Computed values

Formula  Space group  System  Theory  Remark  Result  lab value
Ca₂H₃AsO₆  P6̄2m  -  r²SCAN  doubtful: the cell is unstable against strain in DFT  C11 104.0 GPa; C12 84.26 GPa; C13 31.62 GPa; C33 111.0 GPa  -
VWN2  Pmm2  -  PBEsol  -  volume 9.3 Å³/atom  -
KYCu2O4  Amm2  -  PBE  -  density of electronic states g(E) within roughly 0.2 eV on either side of the Fermi level 0.260 states/eV per atom; spin polarisation in the vicinity of the Fermi level 19.54 %  -
NbW₂MoSi₈  P2/m  +2.25% biaxial strain in the (010) plane  PET-MAD-S 1.6 (machine-learned potential)  -  volume 14.0 Å³/atom  -
W₂Re₂S₄TeSe₃  Pm  -  LDA  -  density of electronic states g(E) within roughly 0.4 eV on either side of the Fermi level 0.393 states/eV per atom  -
Ba2ZrTiO6  P4mm  +1.5% biaxial strain in the (001) plane  PBEsol  -  unit-cell edge length a 5.820 Å; lattice constant c 4.122 Å; calculated density 6.062 g cm⁻³; average nearest-neighbor distance ⟨dNN⟩ 2.145 Å; distance from zirconium to the closest atom in its first coordination shell 2.049 Å; first-shell Zr bond distance (max.) 2.122 Å  -
InGaAlN₃  P3m1  -  PBEsol  -  unit-cell edge length a 3.268 Å; lattice constant c 16.07 Å; calculated density 5.668 g cm⁻³; average nearest-neighbor distance ⟨dNN⟩ 1.960 Å; distance from nitrogen to the closest atom in its first coordination shell 1.887 Å; first-shell N bond distance (max.) 2.188 Å  -
tetragonal silver gallium sulfide  -  +2% biaxial strain in the (001) plane, other dimensions held  PBE  -  conduction-band effective mass 0.13 m_e  -
CuAsPCl  P3m1  -  LDA  -  modulus of rigidity (Hill average) 19.15 GPa; isotropic Young's modulus in the Voigt–Reuss–Hill (VRH) scheme 51.21 GPa; C11 105.5 GPa; C12 39.75 GPa; C13 35.80 GPa  -
In₂Ga₂P₃As  Pm  -  HSE06@PBE  -  calculated direct gap Eg,dir 0.956 eV  -
SrCd₂As₂  P3̄m1  -1.2% biaxial strain in the (0001) plane  PET-MAD-S 1.6 (machine-learned potential)  -  energy difference ΔE with respect to the unstrained lattice 2.560 meV atom⁻¹; mean biaxial stress (tension positive) -1.348 GPa  -
cubic perovskite lanthanum ferrite  -  at 4 GPa  LAK  doubtful  magnetic moment per atom 0.95 Bohr magnetons per atom  LaFeO3 (orthorhombic perovskite, Pnma) at ambient pressure: saturation moment per atom 0.0088 μB (single crystal, in a saturating field, weak ferromagnetic moment of canted antiferromagnet)
WMo3S8  Pmm2  +3.6% shear strain between [100] and [010]  PBE+D3(BJ)  -  static dielectric constant κ 12.6  -
TiVP₂  Imm2  +0.8% biaxial strain in the (010) plane  SevenNet-0 (machine-learned potential)  -  volume 14.5 Å³/atom  -
NbNi3  Pmmn  -1.2% biaxial strain in the (010) plane  r²SCAN  -  density of electronic states g(E) within roughly 0.2 eV on either side of the Fermi level 0.628 states/eV per atom; energy difference ΔE with respect to the unstrained lattice 4.891 meV atom⁻¹; mean biaxial stress (tension positive) -5.145 GPa  -
VSnS₂Se₂  P3m1  +1% biaxial strain in the (0001) plane  PBE+D3(BJ)  -  volume 21.6 Å³/atom  -
Hf₂GeSiO₈  Cmm2  -  PBE  -  volume 10.7 Å³/atom  -
Al₂PAs  P3m1  +3% uniaxial strain along [0001], other dimensions held  GFN1-xTB (tight binding)  -  energy difference ΔE with respect to the unstrained lattice 7.370 meV atom⁻¹; uniaxial stress (tension positive) 3.539 GPa  -
TiPtSTe3  -  sheet, -1.5% biaxial strain in its plane  PBE  -  calculated band gap 0.00 eV  -
Sc7InN8  P2/m  at 6 GPa  PBE  -  calculated band gap 0.37 eV  -
NaLiIr₂O₄  P2/m  -1.2% biaxial strain in the (010) plane  SevenNet-0 (machine-learned potential)  -  volume 10.8 Å³/atom  -
ScInAl₂N₄  Aem2  -  PET-OMat-S (machine-learned potential)  -  formation energy from the elements -1.08 eV/atom  -
Ti₃C₂Ge  P6₃/mmc  at 4.5 GPa  PBE  -  density of electronic states g(E) within roughly 0.4 eV on either side of the Fermi level 0.309 states/eV per atom  -
Mo₄S₃Se₅  P3m1  -  r2SCAN+rVV10  -  calculated direct gap Eg,dir 1.083 eV  -